Computed values

r2SCAN+U predicts that the manganese aluminum oxide MnAlO3 (No. 2) has a volume of 9.4 Å³ per atom.